DFT results

According to rVV10, monoclinic ordered MoSe0.25Te1.75 (space group Cm) (remark: doubtful) has an electron effective mass of 0.63 mₑ. At the r2SCAN+D3(BJ)-ATM level, orthorhombic CsCN (space group Pmmn) shows an electron effective mass of 0.95 mₑ. At the LMBJ level, ZnAgRhH6 (space group F-43m) shows an electron effective mass of 0.65 mₑ. According to r²SCAN, rhombohedral InScS2 (space group R3m) has an electron effective mass of 0.37 mₑ. At the r²SCAN level, Sc2GaAl3N6 (space group P3m1) shows an electron effective mass of 0.53 mₑ. According to PBEsol+D3(BJ), orthorhombic P2S3 (space group Pnma) has an electron effective mass of 0.34 mₑ. At the WC level, tetragonal TiZnN2 (space group I-42d) shows an electron effective mass of 0.72 mₑ. At the vdW-DF-cx level, monoclinic Y2Se3 (space group C2/m) (remark: doubtful) shows an electron effective mass of 0.39 mₑ.